| compound | space group | case | functional | remark | result |
|---|---|---|---|---|---|
| β-Si3N4 | P63/m, no. 176 | carbon–vacancy complex (CSi–VN), N site, CN = 3 (Si), d_avg = 1.74 Å, M = 0 μB (q = -1), 1 μB (q = -2), metastable at q = -2 | DFT-HSE06 | such energies were too low in their lab check | vertical excitation energy from the defect level to the CBM, initial charge state -2 1.26 eV; vertical photoluminescence energy for hole capture at charge -2 4.50 eV |
| a-In–Ga–Zn–O with cation ratio In:Ga:Zn = 2:3:1 | - | Ga atom (neighbours O at 1.83, 1.86, 1.87 and 1.93 Å; nearest metal In at 2.90 Å), sample 3, generated by quenching, no defect introduced | DFT-r2SCAN | not checked against measurements; a learned potential made the glass | Ga 1s binding energy shift in the initial-state approximation, relative to the Ga mean in the pristine film -0.14 eV |
| ordered Mg0.25Zn0.75Se | P-43m, no. 215 | substitutional rhenium on the magnesium site (ReMg), alloy with an ordered atomic arrangement | DD-RSH-CAM | - | emission linewidth at 300 K for electron capture by the +2 charge state 0.29 eV |
| Hf0.5Zr0.5O2/SiO2 on Si(001) | - | interstitial H (charge -1; 1.8 Å into the amorphous SiO2 from the SiO2/Hf0.5Zr0.5O2 interface nearest the channel's lower face; nearest its centre are H at 0.0 Å, Hf at 1.9 Å and O at 2.6 Å) in a stack | PBEsol on HSE06 geometries | atoms' shifts narrowly missed their lab check; one small model of the interface | defect-induced initial-state O 1s CLS of a single atom at 3.2 Å from the centre of the defect -0.32 eV; defect-induced initial-state Si 2p CLS of a single atom at 3.3 Å from the centre of the defect -0.36 eV; mean initial-state O 1s core-electron binding energy shift (ΔCEBE) induced by the defect on 2 atoms lying 3.5 Å from its centre -0.26 eV; defect-induced initial-state Si 2p CLS of a single atom at 3.5 Å from the centre of the defect -0.40 eV; defect-induced initial-state O 1s CLS of a single atom at 3.6 Å from the centre of the defect -0.42 eV; defect-induced initial-state Si 2p CLS of a single atom at 3.8 Å from the centre of the defect -0.40 eV |
| P diffusion along the coincidence interface of Ru(0001) with O-terminated α-quartz SiO2(0001) | - | 13:4 heterointerface supercell, azimuthal angle 13.9°, misfit strain of -0.9% and -0.9% accommodated in SiO2 | RPBE | the same calculation in r2SCAN missed its lab check; an idealized interface | substitutional phosphorus energy relative to the most stable phosphorus state there 0.34 eV; energy of the P_Ru–v_Ru pair above the most favourable P configuration there 0.26 eV; ΔE_int for P (interstitial or interstitialcy, relative to the most stable P state there) 0.00 eV |
| bare bixbyite In2O3(111) surface | - | ligand transfer O* + TaF5 → O-TaF4* + F*, which hands F to a top In atom (originally bonded to 5 O), lateral cell area of 1.78 nm² | transition-state theory on rev-vdW-DF2//r2SCAN+rVV10 | not checked against measurements; a higher saddle may lie on the way; the barrier may be largely the molecule's release from another site; the ligand ends on another atom | log10 of the rate coefficient in s⁻¹ for crossing the activation barrier from the adsorbed state, 150 °C 2.4; log10 of the rate coefficient in s⁻¹ for crossing the activation barrier from the adsorbed state, 250 °C 4.5; log10 of the rate coefficient in s⁻¹ for crossing the activation barrier from the adsorbed state, 350 °C 6.0 |
| non-crystalline In-Zn oxide of metal composition In:Zn = 1:2 | - | O atom (bonded to 5 Zn; 2.59 Å from the defect) at interstitial H (charge -1; as H on metal; nearest metals Zn at 1.6 Å, In at 1.8 Å, Zn at 2.4 Å, Zn at 2.9 Å and Zn at 3.1 Å) | DFT-r2SCAN | such values missed their lab check; a learned potential made the glass; usually not the lowest form at this charge | C_Q(¹⁷O) 3.22 MHz; asymmetry parameter η of the electric field gradient tensor 0.20 |
| 3C-SiC | - | substitutional magnesium on the silicon site (MgSi), M_tot = 3 μ_B at q = +1, M_tot = 2 μ_B at q = 0 | DD-r2SCAN | from an extrapolated curve; such barriers missed their lab check, and real ones can be far lower | classical thermal barrier for electron capture from the 1D configuration-coordinate model, starting charge state +1 1.65 eV; ΔEb for hole capture, q = 0 (classical, from potential energy curves along the configuration coordinate) 0.07 eV |